Simulation summary

According to GGA-PBEsol, GeSi₂N₄ (Pm, #6) (under biaxial strain of -2.4% in the (001) plane) has a longest N–X distance (X = first-shell neighbor) of 1.822 angstrom and an out-of-plane strain normal to (001) of 1.869 %.

According to r²SCAN, Hf₃Nb₅C₂N₆ (Amm2, #38) (under biaxial strain of +1% in the (001) plane) has a longest N–X distance (X = first-shell neighbor) of 2.358 angstrom and an out-of-plane strain normal to (001) of -0.759 %.

At the GGA-PBE level, Ta₂WCN₂ (Pm, #6) (under biaxial strain of -2.4% in the (010) plane) shows a longest N–X distance (X = first-shell neighbor) of 2.160 angstrom and an out-of-plane strain normal to (010) of 1.205 %.

According to r²SCAN, YSc5N6 (Pmmm) (-2% biaxial strain in the (001) plane) has a longest N–X distance (X = first-shell neighbor) of 2.361 angstrom and an out-of-plane strain normal to (001) of 0.982 %.

According to GGA-PBEsol, Ti₂Nb₃CN₄ (Immm, #71) has a longest N–X distance (X = first-shell neighbor) of 2.195 angstrom.

At the GGA-PBE level, ordered W₀.₅Mo₀.₅N (Imm2, #44) (-1.2% [010] uniaxial strain) shows a longest N–X distance (X = first-shell neighbor) of 2.239 angstrom and an average strain perpendicular to the loading direction of 0.367 %.

According to r²SCAN, YSc₄N₅ (C2/m, #12) (under biaxial strain of +1% in the (001) plane) has a longest N–X distance (X = first-shell neighbor) of 2.377 angstrom and an out-of-plane strain normal to (001) of -0.485 %.

At the GGA-PBE level, Ge3Si3N8 (Cc) (+2.4% biaxial strain in the (001) plane) shows a longest N–X distance (X = first-shell neighbor) of 1.906 angstrom and an out-of-plane strain normal to (001) of -1.289 %.

According to GGA-PBE, Hf3Ti2NbN6 (Amm2) has a longest N–X distance (X = first-shell neighbor) of 2.257 angstrom.

According to GGA-PBEsol, ordered Ga₀.₅Al₀.₅N (Pmn2₁, #31) has a longest N–X distance (X = first-shell neighbor) of 1.955 angstrom.

At the GGA-PBEsol level, InGa₅N₆ (Cm, #8) (under biaxial strain of +3% in the (001) plane) shows a longest N–X distance (X = first-shell neighbor) of 2.147 angstrom and an out-of-plane strain normal to (001) of -2.378 %.

At the PBE+D3(BJ) level, GaB5N4P2 (Amm2) (at 2 GPa) shows a longest N–X distance (X = first-shell neighbor) of 1.586 angstrom and a dilatation ΔV/V of -5.660 %.